DFT results

At the DFT-r2SCAN level, Sm<sub>2</sub>Zn<sub>6</sub>Ge<sub>3</sub> [P-62m, #189] shows a number of electrons in occupied 4p states per Ge atom of 3.7 and a Ge 4p-band center vs. E<sub>F</sub> (occupied states) of -3.44 eV.
At the DFT-r2SCAN level, La<sub>2</sub>MgRuO<sub>6</sub> [R-3, #148] shows a number of electrons in occupied 2p states per O atom of 4.9 and an O 2p-band center vs. VBM (occupied states) of -4.00 eV.
At the DFT-r2SCAN level, Y<sub>2</sub>Ni<sub>3</sub>PdP<sub>4</sub> [P-4m2, #115] shows a number of electrons in occupied 4d states per Y atom of 2.3, a number of electrons in occupied 3d states per Ni atom of 8.8, a Ni 3d-band center vs. E<sub>F</sub> (occupied states) of -2.73 eV, a number of electrons in occupied 4d states per Pd atom of 9.2, a Pd 4d-band center vs. E<sub>F</sub> (occupied states) of -4.24 eV and a number of electrons in occupied 3p states per P atom of 3.7.
At the DFT-r2SCAN level, Li2AgSb [F-43m] shows a number of electrons in occupied 4d states per Ag atom of 9.9, an Ag 4d-band center vs. VBM (occupied states) of -5.62 eV, a number of electrons in occupied 5s states per Sb atom of 1.7, a Sb 5s-band center vs. VBM (occupied states) of -10.11 eV, a number of electrons in occupied 5p states per Sb atom of 4.6 and a Sb 5p-band center vs. VBM (occupied states) of -3.24 eV.
According to DFT-r2SCAN, LaCu2Zn9 [I41/amd] has a number of electrons in occupied 5d states per La atom of 3.2, a La 5d-band center vs. E<sub>F</sub> (occupied states) of -2.20 eV, a number of electrons in occupied 4f states per La atom of 0.2, a La 4f-band center vs. E<sub>F</sub> (occupied states) of -1.55 eV, a number of electrons in occupied 3d states per Cu atom of 9.8 and a Cu 3d-band center vs. E<sub>F</sub> (occupied states) of -3.30 eV.
According to r2SCAN+U, diuranium oxide phosphate [Cmce, #64] has a number of electrons in occupied 6d states per U atom of 1.4, a U 6d-band center vs. VBM (occupied states) of -5.25 eV, a number of electrons in occupied 5f states per U atom of 2.7, a U 5f-band center vs. VBM (occupied states) of -0.92 eV, a number of electrons in occupied 3p states per P atom of 1.0 and a P 3p-band center vs. VBM (occupied states) of -6.97 eV.
At the r2SCAN+rVV10 level, NbOBr<sub>2</sub>Cl [C2, #5] shows a number of electrons in occupied 4d states per Nb atom of 2.9, a Nb 4d-band center vs. VBM (occupied states) of -3.20 eV, a number of electrons in occupied 2p states per O atom of 4.7, an O 2p-band center vs. VBM (occupied states) of -3.15 eV, a number of electrons in occupied 4p states per Br atom of 5.2 and a Br 4p-band center vs. VBM (occupied states) of -1.43 eV.
According to r2SCAN+rVV10, Zn<sub>2</sub>NpI<sub>8</sub> [C2/m, #12] has a number of electrons in occupied 3d states per Zn atom of 10, a Zn 3d-band center vs. VBM (occupied states) of -6.49 eV, a number of electrons in occupied 6d states per Np atom of 2.3, a number of electrons in occupied 5f states per Np atom of 4.0, a Np 5f-band center vs. VBM (occupied states) of -1.25 eV and a number of electrons in occupied 5p states per I atom of 5.3.
At the r2SCAN+rVV10 level, C<sub>10</sub>H<sub>8</sub>Au<sub>2</sub>Br<sub>6</sub>N<sub>2</sub> [C2/c, #15] shows a number of electrons in occupied 2p states per C atom of 2.7, a C 2p-band center vs. VBM (occupied states) of -5.13 eV, a number of electrons in occupied 4p states per Br atom of 5.3 and a Br 4p-band center vs. VBM (occupied states) of -1.41 eV.
At the r2SCAN+U level, LiCoP3O9 [P212121] shows a number of electrons in occupied 3d states per Co atom of 7.2, a Co 3d-band center vs. VBM (occupied states) of -2.22 eV, a number of electrons in occupied 3p states per P atom of 1.1, a P 3p-band center vs. VBM (occupied states) of -6.59 eV, a number of electrons in occupied 2p states per O atom of 5.0 and an O 2p-band center vs. VBM (occupied states) of -3.98 eV.
At the DFT-r2SCAN level, Mg<sub>3</sub>PdIn<sub>3</sub>Ge<sub>2</sub> [P-62m, #189] shows a number of electrons in occupied 4s states per Ge atom of 1.5, a Ge 4s-band center vs. E<sub>F</sub> (occupied states) of -8.61 eV, a number of electrons in occupied 4p states per Ge atom of 3.6 and a Ge 4p-band center vs. E<sub>F</sub> (occupied states) of -2.91 eV.
According to r2SCAN+U, RbLi6NpO6 [R-3m] has a number of electrons in occupied 2p states per O atom of 5.1 and an O 2p-band center vs. VBM (occupied states) of -2.93 eV.
At the DFT-r2SCAN level, Li<sub>4</sub>Ba<sub>3</sub>As<sub>4</sub> [Immm, #71] shows a number of electrons in occupied 5p states per Ba atom of 6.0, a Ba 5p-band center vs. VBM (occupied states) of -13.34 eV, a number of electrons in occupied 4s states per As atom of 1.7, an As 4s-band center vs. VBM (occupied states) of -9.64 eV, a number of electrons in occupied 4p states per As atom of 4.7 and an As 4p-band center vs. VBM (occupied states) of -1.68 eV.
According to r2SCAN+rVV10, C<sub>14</sub>H<sub>38</sub>N<sub>4</sub>NiO<sub>10</sub> [P-1, #2] has a number of electrons in occupied 2p states per C atom of 2.7, a C 2p-band center vs. VBM (occupied states) of -6.58 eV, a number of electrons in occupied 2p states per O atom of 4.9 and an O 2p-band center vs. VBM (occupied states) of -5.37 eV.
According to r2SCAN+U+rVV10, K<sub>2</sub>MnI<sub>2</sub>Br<sub>4</sub> [C2/m, #12] has a number of electrons in occupied 4p states per Br atom of 5.5 and a Br 4p-band center vs. E<sub>F</sub> (occupied states) of -1.98 eV.
At the DFT-r2SCAN level, V<sub>12</sub>Al<sub>3</sub>Ge [Pmmm, #47] shows a number of electrons in occupied 3d states per V atom of 4.0, a V 3d-band center vs. E<sub>F</sub> (occupied states) of -1.49 eV, a number of electrons in occupied 3p states per Al atom of 2.6, an Al 3p-band center vs. E<sub>F</sub> (occupied states) of -2.65 eV, a number of electrons in occupied 4s states per Ge atom of 1.4 and a Ge 4s-band center vs. E<sub>F</sub> (occupied states) of -9.63 eV.
According to DFT-r2SCAN, Mg<sub>4</sub>Pd<sub>2</sub>Au<sub>3</sub> [C2/m, #12] has a number of electrons in occupied 4d states per Pd atom of 9.6, a Pd 4d-band center vs. E<sub>F</sub> (occupied states) of -2.95 eV, a number of electrons in occupied 5d states per Au atom of 9.8 and an Au 5d-band center vs. E<sub>F</sub> (occupied states) of -5.02 eV.
According to r2SCAN+U, Sr2UNpO6 [P21/c] has a number of electrons in occupied 5f states per Np atom of 3.8, a Np 5f-band center vs. VBM (occupied states) of -2.09 eV, a number of electrons in occupied 2p states per O atom of 4.9 and an O 2p-band center vs. VBM (occupied states) of -4.28 eV.
According to DFT-r2SCAN, Pt<sub>14</sub>CuIn [Amm2, #38] has a number of electrons in occupied 5d states per Pt atom of 9.0, a Pt 5d-band center vs. E<sub>F</sub> (occupied states) of -3.32 eV, a number of electrons in occupied 3d states per Cu atom of 9.8, a Cu 3d-band center vs. E<sub>F</sub> (occupied states) of -2.32 eV, a number of electrons in occupied 5s states per In atom of 1.1 and an In 5s-band center vs. E<sub>F</sub> (occupied states) of -7.29 eV.
At the DFT-r2SCAN level, Ca<sub>2</sub>CuSn<sub>2</sub> [C2/m, #12] shows a number of electrons in occupied 3d states per Cu atom of 9.8, a Cu 3d-band center vs. E<sub>F</sub> (occupied states) of -3.01 eV, a number of electrons in occupied 5s states per Sn atom of 1.6, a Sn 5s-band center vs. E<sub>F</sub> (occupied states) of -7.30 eV, a number of electrons in occupied 5p states per Sn atom of 3.7 and a Sn 5p-band center vs. E<sub>F</sub> (occupied states) of -2.08 eV.
According to DFT-r2SCAN, thallium formate [Pnna, #52] has a number of electrons in occupied 2p states per C atom of 2.0, a C 2p-band center vs. VBM (occupied states) of -6.41 eV, a number of electrons in occupied 2p states per O atom of 4.7 and an O 2p-band center vs. VBM (occupied states) of -3.49 eV.
According to DFT-r2SCAN, La<sub>2</sub>Cu<sub>3</sub>Al<sub>5</sub> [Ibam, #72] has a number of electrons in occupied 3p states per Al atom of 2.3 and an Al 3p-band center vs. E<sub>F</sub> (occupied states) of -2.65 eV.
At the r2SCAN+U+rVV10 level, BaSr<sub>2</sub>MnCl<sub>8</sub> [P2/m, #10] shows a number of electrons in occupied 5p states per Ba atom of 6.0, a Ba 5p-band center vs. VBM (occupied states) of -11.10 eV, a number of electrons in occupied 3d states per Mn atom of 5.2, a Mn 3d-band center vs. VBM (occupied states) of -2.51 eV, a number of electrons in occupied 3p states per Cl atom of 5.8 and a Cl 3p-band center vs. VBM (occupied states) of -1.78 eV.
According to DFT-r2SCAN, Sc<sub>6</sub>Co<sub>2</sub>Ag [Immm, #71] has a number of electrons in occupied 3d states per Sc atom of 1.9, a Sc 3d-band center vs. E<sub>F</sub> (occupied states) of -1.36 eV, a number of electrons in occupied 3d states per Co atom of 8.0, a Co 3d-band center vs. E<sub>F</sub> (occupied states) of -1.81 eV, a number of electrons in occupied 4d states per Ag atom of 9.7 and an Ag 4d-band center vs. E<sub>F</sub> (occupied states) of -5.30 eV.